Calculations on substitutional Hf on the C site in zinc-blende carborundum (best-case growth conditions for incorporation, μ_Hf = -1.65 eV and μ_C = -0.52 eV with the elemental standard states as zero) with r2SCAN with HSE06 band edges (remark: not converged with the cell's size; an unsure finite-size correction; not checked against measurements) yield a formation energy with Fermi level at valence band top (charge +4) of 6.63 eV and a formation energy with Fermi level at valence band top (charge +3) of 6.69 eV.

With r2SCAN with HSE06 band edges, we obtain for Pt in an interstitial position in disilicon dinitride oxide (Si$_{2}$ON$_{2}$) (space group Cmc2$_{1}$, #36) (growth conditions chosen to minimise the dopant's formation energy, Pt chemical potential -0.31 eV referenced to the element) (remark: a lower state may be missing; an unsure finite-size correction; not checked against measurements) a formation energy with Fermi level at valence band top (charge +2) of 0.87 eV, a formation energy with Fermi level at valence band top (charge -3) of 20.85 eV and a formation energy with Fermi level at valence band top (charge -4) of 26.82 eV.

Calculations on interstitial Mo in B-Ta2O5 (space group C2/c) (in the growth that favours it most, with chemical potentials relative to the elements of 0 eV for Mo) with r2SCAN with HSE06 band edges (remark: a lower state may be missing; not checked against measurements) yield a formation energy with Fermi level at valence band top (charge +3) of -8.24 eV, a formation energy with Fermi level at valence band top (charge +2) of -4.95 eV, a formation energy with Fermi level at valence band top (charge +1) of -1.59 eV and a formation energy with Fermi level at valence band top (charge 0) of 2.03 eV.

With hybrid DFT (HSE06), we obtain for Y on B's site in BN (space group F-43m) (with the pure elements as reservoirs) (remark: a hybrid suits this metal reservoir poorly; not checked against measurements) a formation energy with Fermi level at valence band top (charge +1) of 9.42 eV.

Calculations on Li in an interstitial position in 2H-tungsten(IV) selenide (growth conditions chosen to minimise the dopant's formation energy, Li chemical potential -1.67 eV referenced to the element) with r2SCAN+rVV10 with HSE06 band edges + a hydrogenic model with r2SCAN's band mass (remark: a lower state may be missing; not checked against measurements) yield a formation energy with Fermi level at valence band top (charge 0) of 1.75 eV.

Calculations on Ta on Y's site in rhombohedral YOF (space group R-3m) (in the growth that favours it most, with chemical potentials relative to the elements of 0 eV for Ta and -3.03 eV for Y) with r2SCAN with HSE06 band edges (remark: not checked against measurements) yield a formation energy with Fermi level at valence band top (charge +2) of -6.64 eV, a formation energy with Fermi level at valence band top (charge +1) of -2.09 eV, a formation energy with Fermi level at valence band top (charge 0) of 2.87 eV, a formation energy with Fermi level at valence band top (charge -1) of 8.94 eV, a formation energy with Fermi level at valence band top (charge -2) of 14.96 eV and a formation energy with Fermi level at valence band top (charge -3) of 21.17 eV.

Calculations on substitutional Ag on the Hf site in ferroelectric orthorhombic hafnium(IV) oxide (each chemical potential set to the energy per atom of the pure element) with hybrid DFT (HSE06) (remark: a hybrid suits this metal reservoir poorly; not checked against measurements) yield a formation energy with Fermi level at valence band top (charge -3) of 19.71 eV.

Calculations on Cr in an interstitial position in alpha-trisilicon tetranitride (growth conditions chosen to minimise the dopant's formation energy, Cr chemical potential 0 eV referenced to the element) with r2SCAN with HSE06 band edges (remark: a lower state may be missing; not checked against measurements) yield a formation energy with Fermi level at valence band top (charge +2) of -2.41 eV, a formation energy with Fermi level at valence band top (charge +1) of -0.34 eV, a formation energy with Fermi level at valence band top (charge 0) of 5.11 eV, a formation energy with Fermi level at valence band top (charge -1) of 10.28 eV, a formation energy with Fermi level at valence band top (charge -2) of 15.77 eV and a formation energy with Fermi level at valence band top (charge -3) of 21.36 eV.

With r2SCAN+rVV10 with HSE06 band edges, we obtain for substitutional W on the Mo site in rhombohedral moly disulfide (best-case growth conditions for incorporation, μ_W = 0 eV and μ_Mo = -0.23 eV with the elemental standard states as zero) (remark: not checked against measurements) a formation energy with Fermi level at valence band top (charge 0) of -0.02 eV and a formation energy with Fermi level in mid gap of -0.02 eV.

With r2SCAN with HSE06 band edges, we obtain for N in an interstitial position in tungstia (WO$_{3}$) (space group P2$_{1}$/c, #14) (growth conditions chosen to minimise the dopant's formation energy, N chemical potential -1.03 eV referenced to the element) (remark: a lower state may be missing; not checked against measurements) a formation energy with Fermi level at valence band top (charge +3) of -2.12 eV, a formation energy with Fermi level at valence band top (charge +2) of 0.44 eV, a formation energy with Fermi level at valence band top (charge +1) of 2.11 eV, a formation energy with Fermi level at valence band top (charge 0) of 4.55 eV, a formation energy with Fermi level at valence band top (charge -1) of 7.73 eV and a formation energy with Fermi level in mid gap of 2.53 eV.

With r2SCAN with HSE06 band edges, we obtain for substitutional K on the Ga site in IGZO (ZnInGaO$_{4}$) (space group R3m, #160) (best-case growth conditions for incorporation, μ_K = -2.23 eV and μ_Ga = -3.76 eV with the elemental standard states as zero) (remark: not converged with the cell's size; not checked against measurements) a formation energy with Fermi level at valence band top (charge -2) of 8.01 eV.

With r2SCAN with HSE06 band edges, we obtain for Sb on Dy's site in Dy2O3 (space group Ia-3) (on the 8a site with 6 O neighbours at a mean 2.28 Å, in the growth that favours it most, with chemical potentials relative to the elements of 0 eV for Sb and -5.45 eV for Dy) (remark: the guest's 4f shell is frozen; not checked against measurements) a formation energy with Fermi level at valence band top (charge +2) of -5.00 eV, a formation energy with Fermi level at valence band top (charge +1) of -1.46 eV, a formation energy with Fermi level at valence band top (charge 0) of 1.31 eV, a formation energy with Fermi level at valence band top (charge -1) of 6.07 eV, a formation energy with Fermi level at valence band top (charge -2) of 10.47 eV and a formation energy with Fermi level in mid gap of 0.45 eV.

Calculations on Ru in an interstitial position in Al$_{3}$N$_{4}$Y (space group Cm, #8) (chemically ordered alloy, growth conditions giving the lowest formation energy, Δμ(Ru) = 0 eV with respect to elemental Ru) with r2SCAN with HSE06 band edges (remark: a lower state may be missing; an unsure finite-size correction; not checked against measurements) yield a formation energy with Fermi level at valence band top (charge +5) of -2.21 eV and a formation energy with Fermi level at valence band top (charge +3) of -1.47 eV.

With r2SCAN with HSE06 band edges, we obtain for interstitial Ag in monoclinic ZrO2 (space group P21/c) (in the growth that favours it most, with chemical potentials relative to the elements of 0 eV for Ag) (remark: a lower state may be missing; an unsure finite-size correction; not checked against measurements) a formation energy with Fermi level at valence band top (charge +3) of -1.79 eV.

With r2SCAN with HSE06 band edges, we obtain for Mo in an interstitial position in ferroelectric lithium metaniobate (growth conditions chosen to minimise the dopant's formation energy, Mo chemical potential 0 eV referenced to the element) (remark: a lower state may be missing; an unsure finite-size correction; the guest may have taken a host atom's site; not checked against measurements) a formation energy with Fermi level at valence band top (charge +6) of -18.01 eV, a formation energy with Fermi level at valence band top (charge +5) of -15.31 eV, a formation energy with Fermi level at valence band top (charge +4) of -12.43 eV and a formation energy with Fermi level in mid gap of -2.92 eV.

Calculations on Ta on Ga's site in CuAu-ordered GaAlAs2 (space group P-4m2) (an ordered alloy, in the growth that favours it most, with chemical potentials relative to the elements of -0.93 eV for Ta and -0.57 eV for Ga) with r2SCAN with HSE06 band edges (remark: not converged with the cell's size; not checked against measurements) yield a formation energy with Fermi level at valence band top (charge -1) of 4.77 eV.